{"compound": "NiPdSi2", "space_group": "P4mm", "method": "SevenNet-0 (machine-learned potential)", "remark": "doubtful", "mixing enthalpy with respect to Pmmn NiSi and Pmmn PdSi [meV/atom]": 32.93}
{"compound": "Ni3PdSi4", "space_group": "I4mm", "method": "SevenNet-0 (machine-learned potential)", "remark": "doubtful: the cell and its end members may not have kept one structure", "mixing enthalpy with respect to Pmmn NiSi and Pmmn PdSi [meV/atom]": 29.39}